Calculated properties

r2SCAN+rVV10 run on GeSnS3Se in P3m1 finished: mean atomic volume = 22 Å^3/atom
r2SCAN meta-GGA run on TiTaWSi₆ in P2, -3% strain applied along the [001] axis finished: mean atomic volume = 14 Å^3/atom
SevenNet-l3i5 (machine-learned potential) run on YScO₃ in P3m1 finished: mean atomic volume = 13 Å^3/atom
PET-MAD-S 1.6 (machine-learned potential) run on YSc₃Al₂N₆ in Cm finished: mean atomic volume = 11 Å^3/atom